DFT results

Compound  Space group  Functional  Volume [Å³ per atom]
CoBrCl  Pna2<sub>1</sub>  r2SCAN+U+rVV10  26.5
Yb3Mg3Al2Sn  P-62m  r2SCAN  24.8
Mo4Fe2C  Fd-3m  r2SCAN  13.0
manganese monobromide  C2/m  r2SCAN+U+rVV10  25.6